Within HSE06 on r²SCAN geometries, a Zn atom (bonded to 4 O; 3.40 Å from the defect) at an O vacancy holding one H (charge -1; as H on metal; the missing O was bonded to 2 In, 1 Ga and 1 Zn; nearest metals In at 2.1 Å, Ga at 2.1 Å, Zn at 2.2 Å, In at 2.3 Å and Zn at 3.3 Å) in amorphous InGaZnO4 (remark: such values missed their lab check; a learned potential made the glass; it may ionize in a larger cell; metals trap two of the electrons, and in HSE06 such forms are almost never as stable as charge +1) is found to have a zinc-67 quadrupolar coupling C_Q of -18.2 MHz.